PET-MAD-S 1.6 (machine-learned potential) gives Cu3Al5 (space group P2/m) an energy of formation of -0.11 eV per atom.

vdW-DF3-opt2 predicts that Ba2CaH6 (space group Fm-3m) has an energy of formation of -0.45 eV per atom.

DFT-r2SCAN predicts that FrCs3Br4 (space group Cmmm) has an energy of formation of -2.10 eV per atom.

HSE06+D3(BJ) gives PtNiTe4 (space group P2/m) an energy of formation of -0.42 eV per atom.

PET-OMat-S (machine-learned potential) predicts that La2Ag3Cu (space group Cm) has an energy of formation of -0.28 eV per atom.

PET-OMat-S (machine-learned potential) gives MgCu2SnSe3Te (space group Cm) an energy of formation of -0.46 eV per atom.

optB88-vdW gives GaNbO4 (space group F-43m) an energy of formation of -2.40 eV per atom.

When Cu2In (η, P63/mmc) is measured, the formation enthalpy is -24 kJ/mol. DFT-r2SCAN predicts that Cu2In (space group C2/c) has an energy of formation of 0.05 eV per atom.

DFT-r2SCAN predicts that BaZn2Ni (space group R-3m) has an energy of formation of -0.19 eV per atom.

DFT-r2SCAN predicts that Ti3Mo4 (space group R3m) has an energy of formation of -0.10 eV per atom.

SOGGA predicts that Ta2Nb3Mn (space group R-3m) has an energy of formation of 0.03 eV per atom.

SevenNet-0 (machine-learned potential) predicts that Al2C (space group P6_3/mmc) has an energy of formation of 0.07 eV per atom.

r2SCAN+D3(BJ) predicts that AlGaSSe2 (space group R3m) has an energy of formation of -0.93 eV per atom.

DFT-HSE06 predicts that Ta2Ge3 (space group I4/mmm) has an energy of formation of -0.10 eV per atom.

DFT-r2SCAN predicts that sodium zinc antimonide (NaZnSb) (space group F-43m) has an energy of formation of -0.29 eV per atom.

DFT-PBEsol predicts that Ca6AgAuIn4 (space group I4/mmm) has an energy of formation of -0.51 eV per atom.